Calculated properties

Q: What does PBEsol+U+SOC give for CeIrSi3 [I4mm] (remark: doubtful)?
A: The largest single-site spin moment (m_max) is 0.133 μ_B.

Q: What does DFT-PBEsol give for BaSrLaRuO6 [R3, no. 146] (remark: not the ground state)?
A: The largest single-site spin moment (m_max) is 1.671 μ_B.

Task: estimate the HISS result for SrMoF6 [P312, no. 149].
Answer: largest single-site spin moment (m_max) 1.307 μ_B

Q: What does DFT-PBEsol give for Mn2CoAl [F-43m, no. 216] (+1.5% biaxial strain in the (110) plane) (remark: doubtful)?
A: The largest single-site spin moment (m_max) is 2.481 μ_B, the energy relative to the unstrained structure is 6.236 meV/atom and the average of the two in-plane principal stresses (tension taken as positive) is 5.725 GPa.

Q: What does DFT-r2SCAN give for MnGa2S4 [I-4] (-3% biaxial strain in the (001) plane)?
A: The largest single-site spin moment (m_max) is 4.313 μ_B, the energy relative to the unstrained structure is 6.838 meV/atom and the average of the two in-plane principal stresses (tension taken as positive) is -1.745 GPa.

Q: What does DFT (LDA) give for VSeBr [P21/m, no. 11] (at 2 GPa)?
A: The largest single-site spin moment (m_max) is 1.657 μ_B.

Task: estimate the DFT-r2SCAN result for Ba2V3O9 [P21, no. 4].
Answer: largest single-site spin moment (m_max) 0.769 μ_B

Q: What does DFT-HSE06 give for Fe5S4 [I4/m, no. 87]?
A: The largest single-site spin moment (m_max) is 3.409 μ_B.